Simulation summary

Q: What does DFT-PBEsol give for the (100) surface of francium cadmium phosphide (FrCdP) (space group P4/nmm, tetragonal) (15.7 Å thick)?
A: The specific surface energy is 0.4 J/m².

Q: What does DFT-PBEsol give for the (100) surface of La-Pt-Ga compound La2PtGa (space group P2_1/m, monoclinic) (17.1 Å thick)?
A: The specific surface energy is 0.9 J/m².

Task: estimate the rMS-RPBEl result for the (110) surface of SrLaCoH6 (space group F-43m) (10.3 Å film) (remark: doubtful: it includes the strain energy of another functional's geometry).
Answer: specific surface energy 0.6 J/m²

Task: estimate the DFT (r2SCAN) result for the (100) surface of yttrium zirconium phosphide (Y2ZrP3) (space group I4/mmm, tetragonal) (3.9 Å thick).
Answer: specific surface energy 1.4 J/m²

Task: estimate the DFT-PBEsol result for the (101) surface of Nb-Pt compound Nb2Pt (space group I4/mcm, tetragonal) (8.0 Å thick).
Answer: specific surface energy 2.6 J/m²

Task: estimate the DFT-PBEsol result for the (110) surface of Zr4MnRh3 (space group P4/mmm) (9.1 Å film).
Answer: specific surface energy 1.8 J/m²

Q: What does HISS give for the (110) surface of Mg-Ti-Ni compound Mg3TiNi4 (space group P4/mmm, tetragonal) (4.2 Å thick) (remark: doubtful: it includes the strain energy of another functional's geometry)?
A: The specific surface energy is 1.4 J/m².

Task: estimate the r2SCAN+rVV10 result for the (11-20) surface of Ni-Cu-Al compound Ni2Cu2Al3 (space group R3m, rhombohedral) (4.0 Å thick) (remark: doubtful: it includes the strain energy of another functional's geometry).
Answer: specific surface energy 1.8 J/m²

Q: What does PET-MAD-S 1.6 (machine-learned potential) give for the (010) surface of HgCd4S3Se2 (space group R3m, rhombohedral) (6.3 Å thick)?
A: The specific surface energy is 0.4 J/m².

Q: What does BEEF-vdW give for the (100) surface of Rh3Al (space group I4/mmm) (7.6 Å film) (remark: doubtful: it includes the strain energy of another functional's geometry)?
A: The specific surface energy is 2.2 J/m².

Q: What does r2SCAN+SOC give for the (11-20) surface of scandium tin nitride (Sc2SnN) (space group P6_3/mmc, hexagonal) (6.5 Å thick) (remark: doubtful: it includes the strain energy of another functional's geometry)?
A: The specific surface energy is 1.5 J/m².

Q: What does AM05 give for the (110) surface of AuAg4Zn4 (space group I4/mmm) (6.2 Å film) (remark: doubtful: it includes the strain energy of another functional's geometry)?
A: The specific surface energy is 1.3 J/m².

Task: estimate the PET-OMat-S (machine-learned potential) result for the (110) surface of Ti-Au-Zn compound TiAuZn2 (space group F-43m, cubic) (11.0 Å thick).
Answer: specific surface energy 1.1 J/m²

Q: What does rMS-RPBEl give for the (110) surface of Zr-Mo-Rh compound Zr5MoRh4 (space group P4/mmm, tetragonal) (4.7 Å thick) (remark: doubtful: it includes the strain energy of another functional's geometry)?
A: The specific surface energy is 1.6 J/m².

Q: What does SevenNet-l3i5 (machine-learned potential) give for the (010) surface of dicopper tin trisulfide (space group Imm2, orthorhombic) (5.7 Å thick)?
A: The specific surface energy is 0.2 J/m².

Q: What does DFT-PBEsol give for the (10-10) surface of Mg-Ru-Pd-Sn compound Mg3RuPd2Sn3 (space group P-62m, hexagonal) (6.6 Å thick)?
A: The specific surface energy is 1.1 J/m².

Task: estimate the DFT-PBEsol result for the (010) surface of zirconium tantalum carbide (ZrTa2C3) (space group C2/c, monoclinic) (4.8 Å thick).
Answer: specific surface energy 3.5 J/m²

Q: What does PET-OMAD-S (machine-learned potential) give for the (100) surface of magnesium ruthenium germanide (MgRu2Ge2) (space group I4/mmm, tetragonal) (4.2 Å thick)?
A: The specific surface energy is 1.7 J/m².

Q: What does hybrid DFT (HSE06) give for the (100) surface of cobalt silicide (Co3Si) (space group I4/mmm, tetragonal) (7.1 Å thick) (remark: doubtful: it includes the strain energy of another functional's geometry)?
A: The specific surface energy is 0.9 J/m².

Q: What does HSE12 give for the (110) surface of zirconium ruthenium oxide (Zr3RuO) (space group Cmcm, orthorhombic) (9.4 Å thick) (remark: doubtful: it includes the strain energy of another functional's geometry)?
A: The specific surface energy is 2.1 J/m².

Q: What does DFT (r2SCAN) give for the (100) surface of calcium manganese iron germanide (CaMnFeGe2) (space group I-4m2, tetragonal) (7.7 Å thick) (remark: doubtful: it includes the strain energy of another functional's geometry)?
A: The specific surface energy is 1.4 J/m².

Task: estimate the EAM (force field) result for the (010) surface of Fe-Co-Ni compound Fe2CoNi3 (space group Cmmm, orthorhombic) (15.7 Å thick).
Answer: specific surface energy 1.8 J/m²

Q: What does DFT (r2SCAN) give for the (100) surface of Pd-Au compound Pd3Au (space group I4/mmm, tetragonal) (5.9 Å thick)?
A: The specific surface energy is 1.6 J/m².

Q: What does hybrid DFT (HSE06) give for the (10-10) surface of Au3CuIn2Sn6 (space group P-3m1) (3.8 Å film) (remark: doubtful: it includes the strain energy of another functional's geometry)?
A: The specific surface energy is 0.5 J/m².